Simulation summary

Crystal	System	Functional	Remark	Result
non-crystalline HfO2 with an areal fluorine density of 6.7 atoms nm⁻²	reaction [C4H9S]* + MoCl5 → Cl* + [C4H9S]MoCl4 at a full inhibitor layer of butanethiol (bound by BuSH + F* → C4H9S* + HF; 4.2 per nm²), less one molecule per cell,, 1.19 nm² cell	r2SCAN+rVV10	not checked against measurements; from a constrained structure, not a true saddle; one patch of a glass that a learned potential made; the slab has a lower form; the top may be a constrained point on the way into the layer	ΔETS (vs. separated reactants) -0.48 eV
amorphous SiO2 with 4.1 OH per nm²	reaction O-H* + TiI4 → O-TiI3* + HI at a full inhibitor layer of (dimethylamino)trimethylsilane (bound by SiMe3(NMe2) + H* → SiC3H9* + C2H7N; 2.8 per nm²), 1.45 nm² cell	optB88-vdW//r2SCAN+rVV10	not checked against measurements; one patch of a glass that a learned potential made; the slab has a lower form	ΔETS (vs. separated reactants) 1.83 eV; activation barrier relative to the adsorbed state 2.47 eV; inhibitor-induced shift in transition-state energy (inhibited minus uninhibited surface, each at its best site) 2.34 eV; final-state energy with products adsorbed, relative to reactants at infinite separation 1.30 eV; reaction energy from the separated reactants to the separated products 1.32 eV